Calculated properties

Formula, Space group, Case, Functional, Remark, Result, experiment
beta-GaS, P63/mmc, -, HSE06@PBE, -, computed band gap 2.26 eV, band gap 2.5 eV
ordered Cd0.2Zn0.8Se, I-4m2, "(100) facet, t_film = 8.1 Å", PBEsol, -, electron affinity (EA) 3.97 eV, -
Heusler MnNi2Ge, -, "(110) facet, t_film = 4.0 Å", PBEsol, -, surface energy σ 1.60 J/m2, -
SrCu2Sb2, P4/nmm, -, r2SCAN+D3(BJ), -, mean density of states in a window of roughly ±0.4 eV centred on EF 0.266 states/eV per atom, -
ZrCl4, P-1, -, PBE+D3(BJ), -, cell parameter a 6.208 angstrom; cell length b 6.325 angstrom; lattice parameter c 7.407 angstrom, -
ordered Hf0.25Zr0.75O2, Amm2, "substitutional nitrogen impurity at the oxygen site (N(O)) (site 2 of 6), x_N = 6.25%", PBEsol, -, net spin magnetisation per cell 0.999 μ_B; largest local spin magnetic moment μ_spin 0.424 μ_B, -
B20 CoGe, -, "(001) facet, t_film = 7.0 Å", PBE, -, mean NN distance 2.358 angstrom; slab thickness between the outermost nuclei 5.507 angstrom; shortest interatomic distance 2.325 angstrom, -
ordered Hf0.5Ti0.5C, P4/mmm, -, PBE, -, mean density of states in a window of roughly ±0.2 eV centred on EF 0.149 states/eV per atom, -
PbGeCl4, C2/m, -, SCAN, -, computed band gap 3.25 eV, -
NbO, Pm-3m, "substitutional selenium impurity at the oxygen site (Se(O)), 1 of 12 replaced", PBE, -, mean density of states in a window of roughly ±0.4 eV centred on EF 0.435 states/eV per atom, -
K2HCl, R-3m, "(11-20) facet, t_film = 4.3 Å", vdW-DF2, -, electron affinity (EA) 0.74 eV, -
ordered Hf0.5Zr0.5C, R-3m, "neutral missing hafnium atom (v(Hf)), supercell size: 28 atoms", PBEsol, -, average nearest-neighbor outward relaxation at the defect site 0.117 angstrom; maximum host-atom displacement Δr_max 0.118 angstrom, -
RbLi2H3, P-3m1, "(11-20) surface, 10.0 Å film", HSE06, "doubtful: the cells may differ in a second way, such as a distortion that only some of them made, so their differences needn't come from the stated change", electron affinity (EA) 0.87 eV, -
Ruddlesden–Popper Ba3Zr2O7, -, "neutral missing oxygen atom (v(O)) (site 3 of 3), 24-site supercell, all Δμ = 0 relative to the elemental phases", PBE, -, energy of formation 6.03 eV, -
Au2O3, Fdd2, "(010) facet, t_film = 12.8 Å", PBE, doubtful: it includes the strain energy of another functional's geometry, surface energy σ 1.11 J/m2, -
L10 NiCu, P4/mmm, "(110) surface, 6.9 Å film", LDA, -, surface energy σ 2.49 J/m2, -
α-Ta, -, "(111) facet, t_film = 9.6 Å", PBE, -, mean density of states in a window of roughly ±0.2 eV centred on EF 1.241 states/eV per atom, -
ordered Ba0.25Sr0.75F2, Pm-3m, "substitutional cesium impurity at the strontium site (Cs(Sr)), 1 of 6 replaced", PBEsol, -, net spin magnetisation per cell 1 μ_B; largest local spin magnetic moment μ_spin 0.078 μ_B, -
chalcopyrite AgGaS2, -, "neutral missing silver atom (v(Ag)), supercell size: 32 atoms", RPBE, -, computed widest band gap in the vicinity of the Fermi level 1.677 eV; computed E_LUMO − E_HOMO 0.000 eV, undoped AgGaS2 (I-42d): band gap 2.7 eV
Li2NbBiO6, R-3, -, MACE-MPA-0+D3(BJ) (machine-learned potential), -, enthalpy of formation -2.03 eV atom⁻¹, -
ordered In0.8Ga0.2P0.6Sb0.4, R3m, "(11-20) facet, t_film = 4.3 Å", PBEsol, -, mean NN distance 2.501 angstrom; slab thickness between the outermost nuclei 3.261 angstrom; shortest interatomic distance 2.298 angstrom, -
BaZn2Sn2, -, "thin film exposing the (100) face, ca. 7 Å thick", PBEsol, -, mean density of states in a window of roughly ±0.2 eV centred on EF 0.411 states/eV per atom, -
pyrite-type OsSe2, -, "(001) facet, t_film = 5.9 Å", r2SCAN, -, electron affinity (EA) 4.57 eV, -
rock-salt SrO, Fm-3m, -, PBE0@PBE, -, computed band gap 5.76 eV, band gap 5.8 eV